First-principles data

compound; symmetry; case; method; remark; result
Pd5NiTe6; P-3m1, no. 164; uniaxial strain ∥ [0001]: -2.25%; PET-OMat-S (machine-learned potential); -; mean atomic volume 21 Å³/atom
Pr2Co15Ga2; R-3m; -; DFT-PBE; -; formation energy from the elements -0.1 eV atom⁻¹
Sr3HfTi2O9; P4/mmm, no. 123; P = 7.5 GPa; MACE-MPA-0 (machine-learned potential); -; mean atomic volume 12 Å³/atom
K3B2Nb3O12; P31m; +0.8% biaxial strain in the (0001) plane; DFT-PBEsol; -; calculated energy band gap 2.2 eV
Ag3BrI2; P-3m1, no. 164; -; MACE-MPA-0 (machine-learned potential); -; "G_Hill 8.65 GPa; VRH Young's modulus 24.03 GPa; C11 48.35 GPa; C12 30.66 GPa; C13 29.74 GPa; C33 47.23 GPa"
Fe2Si3; P-4c2, no. 116; under biaxial strain of +2.25% in the (001) plane; DFT-PBEsol; doubtful; E_strain 14.65 meV/atom
Cr2WHfN4; P3m1, no. 156; -; MACE-MPA-0 (machine-learned potential); -; "C44 92.74 GPa; Hill-averaged Poisson ratio 0.318; polycrystalline longitudinal sound velocity 6.046 km/s; polycrystalline shear wave velocity 3.126 km/s; Debye characteristic temperature from elastic data 487.6 K"
ordered W0.5Mo0.5S2; P-6m2, no. 187; P = 6 GPa; MACE-MPA-0+D3(BJ) (machine-learned potential); -; mean atomic volume 17 Å³/atom